crystal & symmetry & system & method & remark & result & measured \\
\hline
GaAl2Sb2As & Imm2 & under biaxial strain of +0.5% in the (001) plane & r2SCAN & - & strain energy 0.396 meV atom⁻¹; average in-plane stress (tensile positive) 0.480 GPa & - \\
Ta3V7Ge6 & P-62m & under biaxial strain of +3% in the (10-10) plane & SevenNet-0 (machine-learned potential) & - & mean atomic volume 15.3 Å³/atom & - \\
InI & Cmcm & - & HSE06@PBE & - & theoretical band gap 1.72 eV & - \\
Ti3AlN & Pm-3m & +3% strain along the [110] axis, no transverse cell relaxation & LDA & doubtful & strain energy 8.292 meV atom⁻¹ & - \\
AsTe & Fm-3m & - & MS2 & doubtful & DOS within ~0.2 eV of EF 0.566 states/eV per atom; average Fermi velocity 14.41 10⁵ m/s & - \\
AuGaSe2 & P3m1 & - & MACE-MPA-0 (machine-learned potential) & - & bulk elastic modulus 45 GPa & - \\
ordered Ga0.5Al0.5P & P3m1 & under biaxial strain of -1.2% in the (11-20) plane & SevenNet-l3i5 (machine-learned potential) & - & strain energy 2.987 meV atom⁻¹; average in-plane stress (tensile positive) -1.927 GPa & - \\
NbMoTi2Si4 & Pmm2 & - & PBE & doubtful: it includes the strain energy of another functional's geometry & formation enthalpy -0.39 eV per atom & - \\
FeCrSiGe & P21 & under biaxial strain of +1% in the (100) plane & PBEsol & - & largest Si–ligand distance in the first coordination shell 2.602 angstrom; out-of-plane strain normal to (100) -0.649 % & - \\
face-centered cubic Ni & - & - & revTPSS & - & DOS within ~0.2 eV of EF 1.461 states/eV per atom; average Fermi velocity 3.123 10⁵ m/s; spin polarisation of the electronic states near the Fermi level -77.64 %; maximum site-projected spin moment 0.678 μB & ordered moment 0.6 μB (fcc, for Ni, 0 K, neutron diffraction) \\
TaMo5N6 & Cm & - & PET-OMat-S (machine-learned potential) & - & min. optical phonon freq. at Γ (imag. as negative) 99.36 cm^-1 & - \\
RuCu & Cmmm & - & LDA & - & theoretical band gap 0.00 eV & - \\
Li2AgBi & F-43m & - & AM05 & doubtful & DOS within ~0.2 eV of EF 0.068 states/eV per atom & - \\
Mg3NiO4 & Pm-3m & - & r2SCAN & - & mean atomic volume 9.1 Å³/atom & - \\
Cd6S3Se2Te & Cm & - & PET-OMat-S (machine-learned potential) & - & bulk elastic modulus 46 GPa & - \\
NiSnO3 & R3c & - & rigid-ion Morse (force field) & - & min. optical phonon freq. at Γ (imag. as negative) 144.6 cm^-1 & - \\